Calculated properties

With r2SCAN, we obtain for TaNi₂Ru [#139] a mean Bader atomic volume of tantalum of 12.5 Å^3, a mean Bader atomic volume of nickel of 11.8 Å^3 and a mean Bader atomic volume of ruthenium of 15.7 Å^3. With r2SCAN, we obtain for Tl₂PbO₄ [#227] a hull distance of 29 meV atom⁻¹, a cohesive energy Ec of 3.51 eV per atom, a density ρ of 9.70 g cm⁻³ and a heat of formation with spin-orbit effects included of -0.817 eV per atom. With r2SCAN, we obtain for Hf₂ZrCu₆ [#191] a principal EFG component Vzz at the Hf site of 10.5 ×10²¹ V/m², an electric field gradient asymmetry η at the hafnium nucleus of 0.00, a Hf quadrupolar coupling constant CQ (absolute value) of 852 MHz, a highest ν_NQR(Hf) of 183 MHz, a principal EFG component Vzz at the Zr site of 6.95 ×10²¹ V/m² and an electric field gradient asymmetry η at the zirconium nucleus of 0.00. With r²SCAN+rVV10, we obtain for MgScInI₆ [#149] an average Bader charge of Mg of 1.68 e, an average Bader charge of Sc of 1.81 e, an average Bader charge of In of 0.68 e and an average Bader charge of I of -0.69 e.